First-principles data

* amorphous InGaZnO4, Zn atom (bonded to 3 O and 1 H; to 4 O without the defect; 1.57 Å from the defect) at an O vacancy holding one H (charge -1; as H on metal; the missing O was bonded to 2 Ga and 1 Zn; nearest metals Zn at 1.6 Å, Ga at 1.8 Å, Ga at 1.9 Å, Zn at 3.2 Å and In at 3.3 Å): r2SCAN meta-GGA (remark: not checked against measurements; a learned potential made the glass; it may ionize in a larger cell; metals trap two of the electrons, and in HSE06 such forms are almost never as stable as charge +1; without the cell's charged background, about 0.2 eV higher per unit of positive charge; with the core hole its sign may differ) initial-state Zn 1s binding energy relative to the average for zinc in the defect-free film 0.71 eV, initial-state zinc 1s core-electron binding energy minus that of the same atom without the defect 0.66 eV